DFT results

MgCa2Si2O7 (No. 113) | r2SCAN+rVV10 | cell parameter a: 7.796 Å | length of lattice vector c: 4.963 Å; vs experiment: a = 7.84, c = 5.01 Å (åkermanite)